Simulation summary

gaseous B(OiPr)3 (name: triisopropoxyborane) was studied in G0W0@ωB97X-D3(BJ)//ωB97X-D3(BJ) (remark: not checked against measurements), where its EB of occupied level 18 (numbered from the HOMO, degenerate levels grouped) equals 22.5 eV, its EB of occupied level 19 (numbered from the HOMO, degenerate levels grouped) equals 24.7 eV, its EB of occupied level 20 (numbered from the HOMO, degenerate levels grouped) equals 30.9 eV and its EB of occupied level 21 (numbered from the HOMO, degenerate levels grouped) equals 32.1 eV.